Fe2NiRhGe8 in Immm was studied in DFT-PBEsol, where its magnetic moment per atom equals 0.1 μ_B/atom.